Calculated properties

Calculations on Ag3Ir2Co5 (P3m1) with GGA-PBEsol yield a ΔH_f of 0.2 eV atom⁻¹.